| Crystal | System | Functional | Remark | Infrared band strength per cell for out-of-plane polarisation [km/mol] |
|---|---|---|---|---|
| amorphous SiO2 with 4.1 OH per nm² | band of the Mo-Cl stretch of Cl bonded to Mo (one mode per cell) at the reacting site after the step O-H* + (O)2MoCl3* → (O)3MoCl2* + HCl (earlier: MoCl5 binds at O-H and loses Cl as HCl, then the grafted group loses Cl as HCl to another O-H), 1.5 nm² cell | r2SCAN+rVV10 | not checked against measurements; one small patch, and a learned potential made the glass; the product may have lower forms; less sure, as it couples to atoms that were held | 32 |
| hydrogen-terminated silicon (100)-(2×1) with one hydrogen atom at each end of every dimer | band of the antisymmetric N-C stretch of CH2 bonded to C and N (mixed with the rock of CH3 bonded to C; rock of CH2 bonded to C and N; 6 modes per cell) at the reacting site after the step Si-H* + Hf(NEt2)4 → Si-Hf(NEt2)3* + HNEt2, 1.2 nm² cell | DFT (PBEsol) | not checked against measurements; the product may have lower forms | 34 |